Calculated properties

formula	symmetry	system	theory	remark	result
aqueous cleavage of the In-O bond of In(OH)₂(H₂O)-OSn(OH)₃ (a cluster model of an oxide of In, Ga, Zn or Sn, such as IGZO or ITO) by HF₂⁻	-	1 M etchant, 3 extra explicit solvent waters, competing path to the lowest found, bond from metal to incoming group forms first	PBE0-D3(BJ)/SMD//B3LYP-D4	this method missed its lab check; the metal has fewer neighbors than in many solids, so may react far more easily than its film; the metal may hold too few waters; ωB97M-V's barriers on metals are below measured ones; forms with a further bridge, which can be much lower, were left out	activation free energy at 25 °C (largest rise from the reactants or any earlier minimum) 52.1 kJ/mol
gas-phase ligand exchange MoO2(acac)2 + BH3 → MoH(O)2(acac) + BH2OC(CH3)(CHC(CH3)(O))	-	acac: acetylacetonate	PW6B95-D3(BJ)//ωB97X-D3(BJ)	not checked against measurements	ΔrH(298 K) -66.9 kJ/mol
elementary step CH₃CH(CH₃)OH* → CH₃CH(CH₂)OH* + H* on PF₃-covered Ir(111) with 2.9 preadsorbed PF₃ per nm²	-	1.03 nm² surface supercell	harmonic transition-state theory on optB88-vdW//rev-vdW-DF2	the same calculation in rev-vdW-DF2 missed its lab check on clean surfaces' barriers; any barrier to entering the layer is left out; may be too fast, as any rise to the separated fragments isn't counted	decadic logarithm of the reactive sticking coefficient at 300 °C in the absence of blocking by the layer -2.3
TS geometry for migration of atomic nitrogen into W(100)	-	between the most stable absorbed states of N at depths ≤ 2.15 Å and 2.15–4.3 Å, at 1.2 atoms/nm²	rev-vdW-DF2	-	largest host-lattice atomic displacement u_max 0.47 Å; host-lattice strain energy 1.85 eV
amorphous Si3N4 with 4.3 NH2 and 4.3 NH per nm²	-	etch step (*N)SiF3 + HCl(g) → *NH + SiClF3(g) (HCl breaking the last Si-N back bond; once the site has reacted with 2 HF), at the Si that starts bonded to F at 1.57, F at 1.58, F at 1.59 and N at 1.68 Å, whose 1.68 Å bond breaks, 1.16 nm² cell	RPBE//r2SCAN+rVV10	not checked against measurements; its edge-sharing tetrahedra may be unusually reactive; one patch of a glass that a learned potential made; one site of one small amorphous model; the reference surface relaxed to a lower form; the surface is metastable, as it has a lower form	E(separated products) − E(separated reactants) -0.61 eV; energy of reaction from infinitely separated reactants to surface-bound products prior to desorption -0.21 eV
HfN	Fm-3m	zirconium diffusing by the vacancy mechanism, substitutional on the Hf site, paired with V_Hf	PBEsol on r2SCAN geometries	not checked against measurements; activation energies built on it missed their lab check	migration energy for three-dimensional diffusion 4.90 eV; highest saddle-point energy for solute jumps, relative to the most stable solute–vacancy pair 4.87 eV
clean Ru(0001) surface	-	band of the bend of CH bonded to two C, Pt and Ru (the 8th highest in wavenumber of 8 such; 2 modes per cell) at the reacting site after the step Pt(MeCp)Me3 → C9H15Pt* + H* (Pt(MeCp)Me3 dissociates at a C-H bond of the ring's methyl), 1.0 nm² supercell	r2SCAN+rVV10	not checked against measurements; the product may have lower forms	IR intensity per cell with the field normal to the surface 14 km/mol
transition state for N diffusion into Ni/Si-terminated NiSi(010)	-	axes b < a < c, 1.7 N atoms/nm², between its most stable site up to 2.15 Å deep and that 2.15 to 4.3 Å deep	rev-vdW-DF2	the saddle leads to a state with a displaced host atom	h_N above the clean-surface top atomic plane -2.21 Å; shortest d(N–Si) 1.75 Å; shortest d(N–Ni) 1.92 Å; atoms-in-molecules (AIM) charge of nitrogen -1.90 e
rhombohedral (R3m) InGaZnO₄ in which 4% of the Zn is replaced by Si ([Si] = 4.9×10²⁰ cm⁻³)	-	host crystal with unmixed Ga and Zn layers at its undoped r2SCAN lattice constants, regularly spaced neutral dopants on sites with mirror symmetry only, without spin-orbit effects	LAK on r2SCAN geometries	not checked against measurements	Fermi energy measured from the bottom of the conduction band in the dopant-free host with as many added electrons and a uniform neutralizing background 1.109 eV
4H-SiC	P6₃mc	scandium dopant on a silicon site next to fluorine at an interstitial site, 4H polytype, charge +1, spin 1/2, on the quasi-cubic site of Si, about Cs symmetry, nucleus: Si with 4 C at 1.84 to 1.97 Å and 1 Sc at 2.60 Å, 1.88 Å from the atom with the most spin	HSE	the isotropic part lacks core polarization	isotropic ²⁹Si hyperfine parameter A_iso 21.0 MHz; anisotropic part b of the silicon-29 hyperfine interaction (where A∥ = a + 2b) -1.24 MHz
hydroxylated monoclinic ZrO2(-111), with 4.5 bridging OH per nm²	-	surface Zr atom (bonded to 6 O, and to N of the adsorbate; 1.5 Å below the adsorbate-free surface's top heavy atom) beside intact adsorbed trisilylamine, coverage 0.75 per nm²	r2SCAN+rVV10	-	shortest Zr–O bond length 2.05 Å; longest Zr–O bond 2.32 Å; Zr(surface)-N(adsorbate) bond distance 2.50 Å
monoclinic HfO2	P21/c	Sr on Hf's site next to W on Hf's site, charge 0	r²SCAN	such values missed their lab check	initial-state O 1s BE shift vs. pristine bulk (one atom, 3.1 Å from defect center) 0.09 eV; initial-state O 1s BE shift vs. pristine bulk (one atom, 3.2 Å from defect center) -0.36 eV; initial-state O 1s BE shift vs. pristine bulk (one atom, 3.3 Å from defect center) 0.54 eV; initial-state O 1s BE shift vs. pristine bulk (one atom, 3.6 Å from defect center) -0.49 eV; initial-state O 1s BE shift vs. pristine bulk (one atom, 3.7 Å from defect center) 0.59 eV; initial-state O 1s BE shift vs. pristine bulk (one atom, 4.0 Å from defect center) -0.51 eV